{"formula": "clean Si(111)-2×2 with adatoms", "case": "band of the symmetric B-H stretch of BH2 bonded to Si (one mode per cell) at the reacting site after the step BH3(g) → BH2* + H* (at an adatom and the nearest rest atom (bare Si and bare Si)), 1.5 nm² cell", "xc": "DFT-PBEsol", "remark": "not checked against measurements; the product may have lower forms; rough, from few k-points", "absolute IR intensity A per cell (E ∥ surface, both directions summed) [km/mol]": 95}
{"formula": "hydroxylated (001) surface of monoclinic HfO2 with 7.6 bridging OH groups per nm²", "case": "band of the bend of OH bonded to two Hf (the 2nd highest in wavenumber of 3 such; one mode per cell) at the reacting site before the step O-H* + SiMe3(NMe2) → O-SiMe3* + HNMe2, 1.1 nm² cell", "xc": "DFT-PBEsol", "remark": "not checked against measurements", "IIR per cell (E ⊥ surface) [km/mol]": 0.1}